Computed values

Formula & Symmetry & Case & Theory & Remark & Result \\
\hline
dissociation of adsorbed cyclo[CH(CH2CH3)CH2CH2CH2CH2] into cyclo[C(CH2CH3)CH2CH2CH2CH2]* and H* on Al/Ni-terminated NiAl(110) & - & - & harmonic transition-state theory on optB88-vdW//rev-vdW-DF2 & the same calculation in rev-vdW-DF2 missed its lab check on barriers; the barrier may be too low, as DFT didn't follow the whole path & log10 of the forward rate constant in s⁻¹ at 200 °C -2.3; log10 of the forward rate constant in s⁻¹ at 300 °C 0.2; log10 of the forward rate constant in s⁻¹ at 400 °C 2.0; 300 °C reverse rate constant per site at unit coverages, log10(k/s⁻¹) 8.1; log10 of the reactive sticking coefficient at 300 °C -10.6 \\
tetragonal Ta$_4$N$_5$ & I4/m & silver substituting for nitrogen, lowest-energy inequivalent site & r2SCAN meta-GGA & - & q_Bader(Ag) -0.13 e; Ag magnetic moment 0.0 μB; V_rel 7.4 Å³; minimum Ag-N distance 2.36 angstrom; minimum Ag-Ta distance 2.67 angstrom \\
Y-doped polar orthorhombic ZrO2 (Pca2₁) with Y on 12.5% of cation sites and charge-compensating vacancies on 3.12% of O sites & - & Zr28Y4O62 SQS (one configuration), (111) film, in-plane strain +2% biaxial, single domain, long axis labelled 1, polarization axis labelled 3 with its sense taken from the fluorite parent & DFT (PBEsol) & not checked against measurements; the polar phase is strongly distorted; a more distorted form of the stress-free polar phase is lower & stiffness tensor element c44 53 GPa; stiffness tensor element c55 38 GPa; stiffness tensor element c66 73 GPa \\
P at the Σ11 (113)[1-10] symmetric tilt grain boundary in fcc Ir & - & substituting for Ir, 8.16 solute atoms per nm² & PBEsol + Landauer transport & the same calculation in r2SCAN missed its lab check on pure metals' clean boundaries; the solute changed the boundary's structure; may not be converged & excess specific resistance relative to the clean boundary 0.365 fΩ m²; Sharvin-corrected specific resistance 0.643 fΩ m²; mean electron reflectance 56.9 %; conductance per area from the Landauer formula 0.8848 ×10¹⁵ S/m² \\
β-Si3N4(0001) with NH2 and NH coverages of 6.0 and 6.0 nm⁻² & - & band of the C-H stretch of CH3 bonded to N (mixed with the symmetric C-H stretch of CH3 bonded to N; the 3rd highest in wavenumber of 3 such; 2 modes per cell) at the reacting site after the step N-H* + HfCp(NMe2)3 → N-Hf(C5H5)(NMe2)2* + HNMe2, in-plane cell area of 1.5 nm² & DFT (PBEsol) & the product may have lower forms & mean internuclear distance r of the bonds taking part in the stretch 1.114 angstrom \\
electron-attachment-induced cleavage of vapor-phase V(O)H into neutral VO and the atomic hydrogen anion & - & - & ωB97M-V//ωB97X-D3(BJ) & not checked against measurements & 0 K thermochemical limit for the reaction 1.84 eV \\
single chlorine atom on a suspended graphene membrane with one carbon atom missing & - & - & HSE06-D3(BJ) on r2SCAN+rVV10 geometries & r2SCAN+rVV10 missed the one such barrier measured; the atom probably desorbs more easily than it passes; partly strain, at r2SCAN+rVV10's lattice constant & ΔE‡ for passage through the sheet (from the landing site) 3.92 eV \\
protolytic elimination of HI from HfI4 + HCl to form HfClI3 in the gas phase & - & - & ωB97M-V//ωB97X-D3(BJ) & this method missed its lab check on transition metals' reaction enthalpies & heat of reaction ΔH at 298 K -18.5 kJ mol⁻¹; ΔrG(100 °C, 1 bar) -25.6 kJ mol⁻¹; ΔrG(200 °C, 1 bar) -27.7 kJ mol⁻¹; ΔrG(300 °C, 1 bar) -29.9 kJ mol⁻¹; ΔrG(400 °C, 1 bar) -32.1 kJ mol⁻¹ \\
F adatom on clean Cu(111) & - & 1.14 adsorbates per nm² & r2SCAN+rVV10 & this method missed its lab check & adsorbate binding energy Eb (more negative = stronger binding) -4.05 eV; adsorption energy E_ads, with ½ E(F2) as the adsorbate reference -3.19 eV \\
the aqueous equilibrium C6H6NO2⁺ ⇌ C6H5NO2 + H⁺ & - & ligand, in any protonation state: picolinate & ωB97M-V/SMD//B3LYP-D4 with 12 explicit outer waters plus a DLPNO-CCSD(T) correction found without them & the method's mean absolute error on like measurements is 1.0 log units & pKa value at 25 °C 1.1 \\
the gas-phase ligand exchange MoO2F2 + SiH2Cl2 → MoH(O)2F + SiHCl2F & - & - & CCSD(T)//ωB97X-D3(BJ) & not checked against measurements & heat of reaction ΔH at 298 K -25.8 kJ mol⁻¹ \\
polar orthorhombic (Pca21) Hf0.5Zr0.5O2 with Ti on 6.25% of the cation sites & - & (111) film at +2% biaxial strain, one quasi-random Hf15Zr15Ti2O64 cell, lowest unconstrained path found for polarization reversal in 32 formula units & r2SCAN+rVV10 & not checked against measurements & polarization switching barrier 34.7 meV per formula unit \\
S_Al at the Σ3 (112)[1-10] STGB in CsCl-type RhAl & - & replacing aluminum 1.3 Å from the grain-boundary plane, one solute atom for every 0.87 nm² & r2SCAN meta-GGA & not checked against measurements & segregation energy relative to a substitutional site in bulk RhAl (negative = favorable segregation) -1.37 eV \\
Sc-doped polar orthorhombic ZrO2 (Pca2₁) with Sc on 6.25% of cation sites and charge-compensating vacancies on 1.56% of O sites & - & (001) epitaxial film, biaxial strain of +2%, alloy modelled by one Zr30Sc2O63 SQS, spatially uniform switching where the spacer layers turn polar and the polar layers turn into spacers & r2SCAN+rVV10 & not checked against measurements & end-point energy difference of the switching path (final minus initial) at fixed dopant arrangement 6.8 meV per formula unit; half the switched polarization along c 41.9 μC/cm² \\
one Sc atom on free-standing graphene with a four-atom hole (one C and its three neighbours) & - & - & RPBE on r2SCAN+rVV10 geometries & not checked against measurements; leaving the opening costs more & cross-layer diffusion barrier from the global-minimum site 0.81 eV \\
H abstraction from SiH2OC(CH3)(CHC(CH3)(O))* by the Ru/Si-terminated CsCl-type RuSi(110) surface to give SiHOC(CH3)(CHC(CH3)(O))* and H* & - & - & harmonic transition-state theory on r2SCAN+rVV10//rev-vdW-DF2 & the same calculation in rev-vdW-DF2 missed its lab check on barriers & log10 of the forward rate constant in s⁻¹ at 200 °C 8.3; log10 of the forward rate constant in s⁻¹ at 300 °C 9.2; log10 of the forward rate constant in s⁻¹ at 400 °C 9.9; 300 °C reverse rate constant per site at unit coverages, log10(k/s⁻¹) 10.3 \\